Simulation summary

Q: What does DFT-PBEsol give for In3AlAs3P in P4/mmm, tetragonal?
A: The atomic volume is 21.0 Å^3/atom.

Task: estimate the DFT-PBEsol result for YNi2Ga intermetallic in R-3m, rhombohedral.
Answer: atomic volume 16.1 Å^3/atom

Task: estimate the SevenNet-0 (machine-learned potential) result for Rh3NiAl2 intermetallic in P4/mmm, tetragonal.
Answer: atomic volume 13.4 Å^3/atom

Q: What does Stillinger-Weber (force field) give for Cd2ZnHg5S6Se2 in P1, triclinic?
A: The atomic volume is 25.0 Å^3/atom.